Calculated properties

## a-In0.1429Ga0.1429Zn0.1429O0.5714, As(In), mean across sites
r2SCAN results
remark: the same calculation in HSE06 failed its lab check; a learned potential made the glass
(+2/+1) CTL above the VBM: 1.52 eV
(+1/0) CTL above the VBM: 0.56 eV
(+2/0) CTL above the VBM: 1.04 eV

## amorphous Zr2Al2O7, interstitial Cl, mean over sites
r2SCAN results
remark: the same calculation in HSE06 failed its lab check; a learned potential made the glass
(+1/0) CTL above the VBM: 0.96 eV
acceptor ionization energy (0/−1): 0.50 eV
(+1/−1) CTL above the VBM: 0.73 eV

## amorphous Zr$_{33.33}$O$_{66.67}$, interstitial H atom, site-averaged
r2SCAN results
remark: the same calculation in HSE06 failed its lab check; a learned potential made the glass
(+1/0) CTL above the VBM: 3.68 eV
acceptor ionization energy (0/−1): 2.38 eV
(+1/−1) CTL above the VBM: 3.03 eV

## amorphous La$_{40}$O$_{60}$, substitutional Ba on the La site, site-averaged
HSE06 results
remark: this method failed its lab check; a learned potential made the glass
acceptor ionization energy (0/−1): 0.74 eV
(0/−1) CTL below the CBM: 4.02 eV

## amorphous Si$_{33.33}$O$_{66.67}$, substitutional Pd on the Si site, site-averaged
r2SCAN results
remark: the same calculation in HSE06 failed its lab check; a learned potential made the glass
(+1/0) CTL above the VBM: 0.31 eV
acceptor ionization energy (0/−1): 2.24 eV
(−1/−2) CTL above the VBM: 4.40 eV